Simulation summary

Q: What does HSE06 give for Rb3Y3NbS8 (R-3m)?
A: The calculated E_g is 1.28 eV.

Q: What does r2SCAN give for CaTa2F11 (#72)?
A: The spin polarization P of the electric current is 100 %.

Task: estimate the r²SCAN+U result for CrTiTaO6 (#102).
Answer: electron occupation of the 3d subshell per chromium atom 4.0, chromium 3d band centre (filled states only, valence band top at zero) -2.14 eV, electron occupation of the 3d subshell per titanium atom 1.8, titanium 3d band centre (filled states only, valence band top at zero) -4.06 eV, electron occupation of the 5d subshell per tantalum atom 2.3 and tantalum 5d band centre (filled states only, valence band top at zero) -4.63 eV

Q: What does r2SCAN give for NiRh4Zn2Ge (P4/mmm)?
A: The average Bader charge of Ni is 0.30 e, the average Bader charge of Rh is -0.45 e, the average Bader charge of Zn is 0.50 e and the average Bader charge of Ge is 0.48 e.

Q: What does r2SCAN give for SrSiF (#166)?
A: The effective mass of conduction electrons within the a–b plane is 0.23 m_e and the m_e* along c is 2.6 m_e.

Q: What does r2SCAN give for Hf2NiSb (#11)?
A: The Ni atomic magnetic moment μ(Ni) is 0.13 μ_B.

Task: estimate the r²SCAN+rVV10 result for Cs2LiGdI6 (Fm-3m).
Answer: enthalpy of formation -1.66 eV/atom

Q: What does r2SCAN give for Sc2OsRh (#225)?
A: The imaginary part of the interband dielectric function at 3 eV is 11 and the imaginary part of the interband dielectric function at 5 eV is 14.

Q: What does r2SCAN give for Ce3PuO8 (#65)?
A: The m_e* along c is 5.4 m_e, the electron effective mass along a is 7.3 m_e and the electron mass parallel to the b-axis is 11 m_e.

Task: estimate the r2SCAN result for Ba6IrPt2Au (#146).
Answer: net spin moment with SOC 0.47 μB per formula unit

Task: estimate the r2SCAN result for the 119Sn Mössbauer spectrum of Mg5GaSn4 (P4/mmm).
Answer: average Mössbauer isomer shift (IS) referenced to CaSnO3 or SnO2 2.45 mm/s

Task: estimate the r2SCAN result for BaGa2Sn (#62).
Answer: calculated E_g (with SOC) 0.00 eV

Q: What does r2SCAN give for recoil-free γ-ray resonance absorption by iridium-193 in CaIr2Ga2 (#139)?
A: The chemical isomer shift of Ir relative to iridium metal is -0.34 mm/s.

Q: What does r²SCAN+rVV10 shifted to the HSE06 gap give for TlTaOBr2Cl2 (#5)?
A: The b-axis refractive index at 589 nm is 2.26, the 589 nm refractive index along an indicatrix axis inclined at 3° to a is 2.27 and the refractive index at 589 nm nearly normal to the ab plane is 2.46.

Q: What does r2SCAN give for SrYPd2 (#123)?
A: The volume per atom is 23.5 A^3/atom.

Task: estimate the r2SCAN result for Ga2(TeO3)3·3H2O (#161).
Answer: in-plane (ab) hole effective mass 11 m_e and hole effective mass along the c axis 6.3 m_e